Calculated properties

BaAg2GaGe (I-4m2); HSE06; theoretical band gap E_g 0.00 eV
CsCaP (P4/nmm), at p = 4 GPa; r2SCAN; volume 30.8 Å³/atom
alpha′-CoFe, (110)-plane biaxial strain: +1.2%; r2SCAN-L; theoretical band gap E_g 0.00 eV; vs experiment: unstrained CoFe (phase not stated): band gap 0 eV (metallic, no gap)
ordered Ga0.25Al0.25In0.5As0.5P0.25Sb0.25 (Pm); r2SCAN; volumetric mass density 4.932 g/cm^3; average nearest-neighbor distance 2.511 Å; unit-cell parameter a 7.300 Å; b lattice parameter 4.225 Å; c 7.305 Å; β angle of the conventional unit cell 110.0 °
Hf3Ru2Ga (P4/mmm); PBEsol+DMFT; largest paramagnetic-state d-shell local moment at long times 0.119 μB; maximum instantaneous local moment of a d shell 1.484 μB; m*/m_band 1.094
Ti3CN2 (P-3m1); PET-OMAD-S (machine-learned potential); E_form -1.66 eV per atom
CsLi2Cl2I (P21/m); GW (G₀W₀@r2SCAN); theoretical band gap E_g 7.49 eV
Hf3CN2 (I4/mmm); WC; theoretical band gap E_g 0.00 eV
CsK2AsO4 (I-42m), at p = 5 GPa; PET-OMAD-S (machine-learned potential); volume 17.8 Å³/atom
VMoSSe3 (P3m1); LDA (remark: doubtful: it includes the strain energy of another functional's geometry); E_form -0.82 eV per atom
Cd4SbAsBr2 (I-4); HSE06; volumetric mass density 4.968 g/cm^3; average nearest-neighbor distance 2.690 Å; unit-cell parameter a 6.355 Å; c 13.34 Å; average distance from the Br site to its 4 nearest neighbors 2.968 Å
BeAu2SiTe4 (I-4); HSE06; theoretical band gap E_g 1.00 eV